[r2SCAN] Y3Ge8 [Immm]: shear modulus = 50 GPa, Young's modulus = 124 GPa
[r²SCAN+rVV10] (110) Hf3Mg2Se8 surface [P213]: surface energy = 0.59 J/m²